We ran MACE-MPA-0 (machine-learned potential) on orthorhombic TiSc2SrO6 (Pmc21, No. 26) and found that its mean atomic volume is 12.5 Å³ per atom.